Computed values

crystal & space group & case & functional & remark & result \\
\hline
GdZnTl & No. 194 & +1.6% biaxial strain in the (0001) plane & PBEsol & - & largest local spin magnetic moment μ_spin 6.897 Bohr magnetons; mean in-plane stress σ∥ (positive = tensile) 2.090 GPa \\
PbMnO3 & No. 194 & - & HSE06 & - & largest local spin magnetic moment μ_spin 2.978 Bohr magnetons \\
Sr2HfMnO6 & No. 123 & +1.5% uniaxial strain along [100] & PBE & not the ground state & largest local spin magnetic moment μ_spin 2.748 Bohr magnetons \\
V2Ir2O7 & No. 227 & - & r²SCAN & - & largest local spin magnetic moment μ_spin 1.870 Bohr magnetons \\
Mn2CoO3 & No. 164 & - & PBE & - & largest local spin magnetic moment μ_spin 3.998 Bohr magnetons \\
Fe4Au2Ge2Si5 & No. 12 & - & PBE & - & largest local spin magnetic moment μ_spin 0.000 Bohr magnetons \\
Al2Mo & No. 225 & - & rSCAN & doubtful & largest local spin magnetic moment μ_spin 1.820 Bohr magnetons \\
Ni3TlO4 & No. 87 & - & PBE+U & - & largest local spin magnetic moment μ_spin 1.710 Bohr magnetons \\